Simulation summary

Crystal & System & Method & Remark & Mean bond distance around Mg [Å] & Shortest Mg–X bond (X = any bonded atom) [Å] & Mg effective coordination number & Maximum magnesium offset with respect to its site in the ideal structure [Å] & Mean bond distance around Li [Å] & Shortest Li–X bond (X = any bonded atom) [Å] \\
\hline
rock-salt MgO with 2 Li for Mg and 2 F for O in 16 formula units & lowest arrangement found, stress-free, space group Fmmm & r²SCAN+rVV10 & not checked against measurements & 2.085 & 2.011 & 6 & 0.07 & 2.079 & 1.980 \\